{"compound": "BaPbSiS4", "space_group": "P2_1/m", "method": "r2SCAN shifted to the HSE06 gap + SOC", "static index of refraction (electronic only)": 2.47, "high-frequency dielectric constant": 6.12, "refractive index at a wavelength of 589 nm": 2.64, "long-wavelength refractive-index anisotropy": 0.084, "birefringence at a wavelength of 589 nm": 0.098, "V-number": 11}
{"compound": "Ag3In2GaSe6", "space_group": "C2", "method": "r2SCAN+rVV10 shifted to the HSE06 gap", "static index of refraction (electronic only)": 2.73, "high-frequency dielectric constant": 7.46, "refractive index at a wavelength of 589 nm": 2.93, "long-wavelength refractive-index anisotropy": 0.019, "birefringence at a wavelength of 589 nm": 0.118, "direct absorption edge (α = 1 μm⁻¹) [eV]": 1.19}
{"compound": "RuBr4", "space_group": "P2/m", "method": "r2SCAN+rVV10 shifted to the HSE06 gap", "static index of refraction (electronic only)": 2.89, "high-frequency dielectric constant": 8.34, "refractive index at a wavelength of 589 nm": 2.74, "long-wavelength refractive-index anisotropy": 0.627, "birefringence at a wavelength of 589 nm": 0.703, "direct absorption edge (α = 1 μm⁻¹) [eV]": 1.56}
{"compound": "Ba3LaInW2O12", "space_group": "R3m", "method": "r2SCAN shifted to the HSE06 gap", "static index of refraction (electronic only)": 2.15, "high-frequency dielectric constant": 4.63, "refractive index at a wavelength of 589 nm": 2.21, "long-wavelength refractive-index anisotropy": 0.038, "birefringence at a wavelength of 589 nm": 0.041, "V-number": 27}
{"compound": "LaIrF6", "space_group": "Fm-3m", "method": "r2SCAN shifted to the HSE06 gap", "static index of refraction (electronic only)": 1.50, "high-frequency dielectric constant": 2.25, "refractive index at a wavelength of 589 nm": 1.51, "V-number": 51, "direct absorption edge (α = 1 μm⁻¹) [eV]": 4.81, "computed onset energy in excess of the band gap Eg [eV]": 0.36}
{"compound": "NaPbLaBr6", "space_group": "P-31c", "method": "r2SCAN shifted to the HSE06 gap + SOC", "static index of refraction (electronic only)": 1.96, "high-frequency dielectric constant": 3.83, "refractive index at a wavelength of 589 nm": 2.03, "long-wavelength refractive-index anisotropy": 0.024, "birefringence at a wavelength of 589 nm": 0.025, "V-number": 17}
{"compound": "CsPb3Br7", "space_group": "C2/m", "method": "r2SCAN shifted to the HSE06 gap + SOC", "static index of refraction (electronic only)": 2.27, "high-frequency dielectric constant": 5.16, "refractive index at a wavelength of 589 nm": 2.46, "long-wavelength refractive-index anisotropy": 0.144, "birefringence at a wavelength of 589 nm": 0.234, "V-number": 7.2}
{"compound": "KCaPuBr6", "space_group": "P-31c", "method": "r2SCAN+rVV10 shifted to the HSE06 gap", "static index of refraction (electronic only)": 1.67, "high-frequency dielectric constant": 2.80, "refractive index at a wavelength of 589 nm": 1.70, "long-wavelength refractive-index anisotropy": 0.021, "birefringence at a wavelength of 589 nm": 0.023, "V-number": 45}
{"compound": "C10H12I4N2Pb", "space_group": "P2_1/c", "method": "r2SCAN+rVV10 shifted to the HSE06 gap", "static index of refraction (electronic only)": 2.13, "high-frequency dielectric constant": 4.54, "refractive index at a wavelength of 589 nm": 2.30, "long-wavelength refractive-index anisotropy": 0.068, "birefringence at a wavelength of 589 nm": 0.064, "direct absorption edge (α = 1 μm⁻¹) [eV]": 2.69}
{"compound": "Rb2ZrSeS2", "space_group": "Cmcm", "method": "r2SCAN+rVV10 shifted to the HSE06 gap", "static index of refraction (electronic only)": 2.15, "high-frequency dielectric constant": 4.63, "refractive index at a wavelength of 589 nm": 2.32, "long-wavelength refractive-index anisotropy": 0.145, "birefringence at a wavelength of 589 nm": 0.283, "direct absorption edge (α = 1 μm⁻¹) [eV]": 2.49}
{"compound": "PbBe2(PO4)2", "space_group": "P2_1/c", "method": "r2SCAN shifted to the HSE06 gap", "static index of refraction (electronic only)": 1.72, "high-frequency dielectric constant": 2.96, "refractive index at a wavelength of 589 nm": 1.74, "long-wavelength refractive-index anisotropy": 0.016, "birefringence at a wavelength of 589 nm": 0.016, "V-number": 52}
{"compound": "Ag6MgF8", "space_group": "R-3", "method": "r2SCAN shifted to the HSE06 gap", "static index of refraction (electronic only)": 1.82, "high-frequency dielectric constant": 3.31, "refractive index at a wavelength of 589 nm": 1.87, "long-wavelength refractive-index anisotropy": 0.050, "birefringence at a wavelength of 589 nm": 0.059, "direct absorption edge (α = 1 μm⁻¹) [eV]": 2.72}